LAK on r2SCAN geometries run on amorphous-phase InGaZnO₄, Ga atom (bonded to 4 O; 2.44 Å from the defect) at interstitial H (charge -1; as a hydroxyl; nearest metals Ga at 2.4 Å, In at 2.5 Å, In at 2.7 Å, In at 2.9 Å and In at 3.1 Å) (remark: such values missed their lab check; a learned potential made the glass; metals trap two of the electrons, and in HSE06 such forms are almost never as stable as charge +1; includes a lasting rearrangement of the glass) finished: nuclear quadrupole coupling constant C_Q of ⁷¹Ga = 20.9 MHz
r2SCAN on rescaled PBEsol geometries run on Co in P6₃/mmc, unsupported 0.43-nm-thick nanosheet with (10-10) faces, made, 4 atomic layers, both faces Co-terminated and cut 0.71 Å above the next layer, 300 K, current along [0001] (remark: not checked against measurements) finished: Sharvin conductance per unit width with E_F shifted by -0.2 eV = 4.89 G₀/nm, Sharvin conductance per unit width with E_F shifted by -0.1 eV = 5.12 G₀/nm, Sharvin conductance per unit width with E_F shifted by +0.1 eV = 6.33 G₀/nm, Sharvin conductance per unit width with E_F shifted by +0.2 eV = 6.64 G₀/nm
r2SCAN+rVV10 run on Si(001)-(2×1) with first-layer atoms of Ge and all other surface sites capped by H, reaction B2H6(g) → BH3* + BH3(g) (dissociative adsorption) at the two atoms of one dimer (bare Ge and bare Ge), 2.36 nm² cell finished: ZPE shift of the initial-state adsorption energy (before reaction) = 0.02 eV, ZPE(separated products) − ZPE(separated reactants) = -0.20 eV
B2GP-PLYP-D3(BJ)//ωB97X-D3(BJ) run on gas-phase dissociative electron attachment e⁻ + TiEtCl2 → TiEtCl + Cl⁻ (remark: not checked against measurements) finished: 0 K thermochemical limit for the reaction = 1.35 eV
LAK run on L11 AgSbTe₂, r2SCAN structure (remark: without dispersion, so weakly bound layers or chains may lie too far apart; the lattice has imaginary phonons at 295 K in one or more functionals) finished: mean Fermi velocity v_F = 5.49 ×10⁵ m/s
B2GP-PLYP-D3(BJ)//ωB97X-D3(BJ) run on gas-phase dissociative ionization e⁻ + TaCl5(NCMe) → TaCl5 + MeCN⁺ + 2 e⁻, NCMe: acetonitrile (remark: not checked against measurements) finished: 0 K thermochemical limit for the reaction = 13.00 eV
r²SCAN run on amorphous mixed oxide of indium, gallium and zinc in the atomic proportions 2:1:3, interstitial H (charge 0; as H on metal; nearest metals Zn at 1.7 Å, Zn at 1.8 Å, Zn at 2.1 Å, Zn at 3.5 Å and Ga at 3.5 Å) (remark: not checked against measurements; a learned potential made the glass; the structure isn't a minimum in HSE06; this form is never the stable one in HSE06) finished: standard deviation σ of the entire In, Ga and H hyperfine pattern in ESR = 8.4 mT, root-mean-square width of the entire electron spin resonance spectrum arising from indium, gallium and hydrogen hyperfine interactions (neglecting the nucleus that broadens it most) = 4.0 mT, spin delocalization (participation ratio, fraction of the ~160-atom cell) = 0.092
r2SCAN+rVV10 on rescaled rev-vdW-DF2 geometries run on Ge-doped stepped Ir(211) (one dopant atom on the Ir site 2.2 Å below the surface) (remark: the same calculation in rev-vdW-DF2 missed its lab check on pure metals) finished: substitution energy of Ge for Ir relative to bulk Ge and bulk Ir = 0.00 eV, energy change on moving the impurity to this site from an equivalent site 4.6 Å below the surface = -0.51 eV
r2SCAN+rVV10 run on amorphous Si₂N₂O surface terminated with 1.7 NH₂, 3.4 OH and 3.4 NH groups per nm², reaction N-H* + Ru(EtCp)2 → N-Ru(EtCp)* + EtCpH (Ru(EtCp)2 = bis(ethylcyclopentadienyl)ruthenium), 1.18 nm² cell (remark: this method missed its lab check on barriers; its edge-sharing tetrahedra may be unusually reactive; one patch of a glass that a learned potential made; the slab has a lower form) finished: surface reaction barrier starting from the adsorbed state = 2.23 eV, TS energy relative to separated reactants = 1.27 eV
vdW-DF2 run on H₂O₂/TiN(111) (Ti-terminated, clean), coverage 1.08 per nm², reacted: split into 2 × OH (on Ti), 1 O-O bond opened (remark: the same calculation in r2SCAN+rVV10 missed its lab check; the program warned about an electronic state; may include a change of the slab's magnetic state) finished: adsorption energy with surface reaction, referenced to the gas-phase molecule (exothermic negative) = -8.90 eV
r2SCAN+rVV10 run on I41/amd TiO₂ (anatase) as a freestanding (100) slab 8 cation layers thick, 2×1 cell, with 2 H2O taken up on each face per 72 Å² cell (remark: not checked against measurements) finished: average bond length d_avg between surface OH and its 2 coordinating cations = 2.01 Å, mean QTAIM charge of surface OH with 2 nearest-neighbour cations = -0.62 e
scalar-relativistic Hartree-Fock run on isolated S⁰–Br⁰ atom pair, lowest electronic state found, relative to the separate atoms (remark: not checked against measurements) finished: interaction energy ΔE_int at 0.5 Å = 1129.8 eV, interaction energy ΔE_int at 0.6 Å = 627.4 eV, interaction energy ΔE_int at 0.7 Å = 376.7 eV, interaction energy ΔE_int at 0.8 Å = 242.7 eV, interaction energy ΔE_int at 0.9 Å = 162.7 eV, interaction energy ΔE_int at 1 Å = 109.3 eV
DD-PBE0 on HSE06 geometries run on 4H-SiC in P63mc, As on Si's site next to a vacancy of Si, 4H polytype, charge -1, spin 1, on the quasi-cubic site of Si and the quasi-cubic site of Si, about C1 symmetry, nucleus: C with 3 Si at 1.83 to 1.84 Å, with the most spin finished: carbon-13 contact hyperfine coupling = 55.3 MHz, ¹³C anisotropic hyperfine parameter b (A∥ = a + 2b) = 28.0 MHz, Voronoi spin population of the atom = 0.644 electrons
r2SCAN on r2SCAN+rVV10 geometries run on bare CoSi2(111), ending in a Si-Co-Si trilayer, O atom (in C5O5W; bonded to C; one of 5 alike) of reacted W(CO)6 (split into C5O5W (on Co and Si) and CO (on Co)), coverage 0.91 per nm² (remark: other products may be lower; a charge-transfer final state, so the main line may lie higher) finished: Bader charge of O with the core hole (hole charge included) = -0.71 e, adsorbate's uptake of Bader electrons in response to core ionisation (overstates the charge transfer) = 0.77
CCSD(T)//PBE0-D3(BJ) run on gas-phase reaction TaHCl4 → TaCl4 + H (remark: not checked against measurements) finished: ΔH_diss(298 K) of the bond = 246.3 kJ mol⁻¹
r2SCAN+rVV10 run on isolated slab with 8 metal-atom layers built from bulk ferroelectric Pca21 ZrO₂ in the (101) orientation, polar axis c, with 3 HF taken up on each face per 37 Å² cell (remark: not checked against measurements; it may have no barrier to the lower form; only metastable) finished: mean QTAIM charge of the cations in cation plane 7 from the surface at the positive end of the polarization = 2.71 e, mean QTAIM charge of the cations in cation plane 8 from the surface at the positive end of the polarization = 2.73 e
HSE06 ΔSCF on r2SCAN+rVV10 geometries run on (3OH + H₂O)/AlN(0001) with one adsorbate on each top-layer Al, surface O atom (bonded to H and Al, and to Hf of the adsorbate; donating an H bond to O; level with the adsorbate-free surface's top heavy atom; one of 3 alike) beside reacted HfCl4 (split into Cl3Hf (on O) and Cl (with no bond to the surface)), coverage 1.00 per nm² (remark: its lab check passed, but had no case like this; the slab has an unscreened polarization field; the surface is metastable, as it has a lower form; the slab's own field lowers the top's lines by roughly 0.55 eV against the substrate's; other products may be lower) finished: O 1s core-electron binding energy (CEBE) from the adsorbate-free substrate's vacuum level on a scale anchored to one measured line = 536.69 eV
RPBE//r2SCAN+rVV10 run on amorphous SiO2 with 4.1 OH per nm², reaction O-H* + O-Zr(NMe2)3* → (O)2Zr(NMe2)2* + HNMe2 (later ligand exchange; following O-H* + Zr(NMe2)4 → O-Zr(NMe2)3* + HNMe2; the grafted Zr is bonded to one O of the surface), 1.45 nm² cell (remark: r2SCAN+rVV10 missed its lab check on barriers; may be largely strain; one patch of a glass that a learned potential made) finished: reaction barrier = 0.31 eV
transition-state theory on rev-vdW-DF2//r2SCAN+rVV10 (no better than guessing on published processes) run on clean Cu(111) vs. amorphous SiO₂ with 4.1 OH/nm², initial uptake of bis(tert-butylimido)bis(dimethylamido)molybdenum with no inhibitor, precursor at 10 Pa (remark: this method missed its lab check on sticking probabilities; first steps on ideal surfaces, not a film's selectivity; one patch of a glass that a learned potential made; the slab has a lower form; this approach missed its lab check on selectivity; uptake on SiO2 may be too high) finished: log10 of the relative uptake rate on Cu(111) versus SiO₂ at 150 °C = -4.0
PBEsol run on B2 LuAu in Pm-3m, r2SCAN structure finished: specific Sharvin conductance, (001) plane = 0.591 ×10¹⁵ S/m², specific Sharvin conductance, (110) plane = 0.661 ×10¹⁵ S/m², specific Sharvin conductance, (111) plane = 0.692 ×10¹⁵ S/m²
PBE0-D3(BJ)//ωB97X-D3(BJ) run on gas-phase ion-pair formation e⁻ + Bi(OMe)3 → Bi(OMe)2⁻ + OCH3⁺ (rearranged) + e⁻ (remark: not checked against measurements) finished: 0 K thermochemical limit for the reaction = 8.50 eV
r²SCAN run on interstitial H near the SiO₂/GaN(1-100) interface, 5.7 Å into the GaN from interface 1, bonded to 1 Ga + 1 N at charge +1, bonded to 3 Ga at charge -1 (remark: one site in one model; one charge is only metastable; the H stays a proton, with its electrons on the stack's own atoms; the same calculation in HSE06 missed its lab check) finished: ε(+1/0) − E_VBM, GaN = 2.69 eV
r2SCAN+rVV10 run on Hf₀.₅Zr₀.₅O₂ in the tetragonal P42/nmc phase with 6.25% cerium substitution on the cation sublattice, clamped to the polar phase's (111) plane at +1% biaxial strain, in its own lowest orientation, one quasi-random Hf15Zr15Ce2O64 cell finished: Z*(Ce), mean = 5.38 e, Z*(Hf), mean = 5.33 e, Z*(Zr), mean = 5.41 e, Z*(O), mean = -2.69 e
ωB97X-D3(BJ) run on gaseous Rh(C5Me5)(cod), name: (1,5-cyclooctadiene)(pentamethylcyclopentadienyl)rhodium finished: ZPVE = 11.135 eV